Simulation summary

Crystal	Space group	Method	Remark	Energy of mixing ΔE_mix (reference states: SrCu5 and SrZn5, both in space group P6/mmm) [meV per atom]
SrZn4Cu	Cmmm	DFT (PBEsol)	doubtful	-13.54